First-principles data

GGA-PBEsol gives PbZn2S3 in P3m1 a me* of 0.63 m0.
r²SCAN predicts that rhombohedral MgSc2HfO6 in R3 has a me* of 2.61 m0.
EV93 predicts that C18H16N2O4 in P-1 (remark: doubtful) has a me* of 3.37 m0.
GGA-PBEsol predicts that monoclinic Ag3HfF7 in Cm (+1.2% strain applied along the [100] axis) has a me* of 0.65 m0.
OFR2 gives tetragonal Be2Cd3SSe4 in I-4m2 (+1.5% isotropic strain within the (001) plane) a me* of 0.14 m0.
GGA-PBEsol gives rhombohedral Ag7Zr6F31 in R-3 (+0.5% strain applied along the [11-20] axis) a me* of 0.68 m0.
GGA-PBEsol gives cubic Cs2AgIrCl6 in Fm-3m a me* of 0.37 m0.
GGA-PBEsol predicts that orthorhombic Pb2Hg6Se4Te3S in Fmm2 (remark: doubtful: the gap is so narrow that the bands may be inverted) has a me* of 0.18 m0.